DFT results

Calculations on Mg2Mo3O8 (space group P63mc) with DFT-r2SCAN yield a constant-volume temperature coefficient of the bandgap at 300 K of -0.66 meV/K, a zero-point vibrational correction to the bandgap without lattice expansion of -869 meV and an electron-phonon renormalization of the band gap at 300 K (fixed lattice) of -963 meV.
With r²SCAN+U, we obtain for tetragonal Cu2NiO4 (space group I4_1/a, #88) a calculated smallest direct gap of 0.96 eV.
With DFT-r2SCAN, we obtain for Ca7H12Cl2 (space group P-6) (remark: signs depend on the cell's orientation) an ionic Pockels coefficient r22 of 0.13 pm/V and an ionic Pockels coefficient r11 of -0.01 pm/V.
With r²SCAN+rVV10, we obtain for KSbSeS (space group P-1) a maximum phonon wavenumber of 343 cm⁻¹, an ωLO,max at Γ of 341 cm⁻¹, a mean vibrational frequency of 138 cm⁻¹, a Debye temperature from the first moment of the phonon density of states of 266 K, a maximum phonon gap of 67 cm⁻¹ and a ZPE of 25.8 meV/atom.